First-principles data

According to HSE06, ordered Zn0.3Cd0.1Hg0.6S0.4Te0.6 (space group Pm) (remark: doubtful: it includes the strain energy of another functional's geometry) has a Cd2Hg3S2Te3–Zn2Hg3S2Te3 mixing energy (R3m endmembers as reference) of 10.80 meV atom⁻¹.